First-principles data

Nb2MoGe2 (P4/mbm) was studied in SCAN, where its calculated band gap equals 0.00 eV.

Within PBEsol, CaMg3C6 (#6) is found to have a longitudinal speed of sound in a polycrystal of 7.361 km/s, a transverse speed of sound in a polycrystal of 3.600 km/s and an elastic Debye temperature of 505.6 K.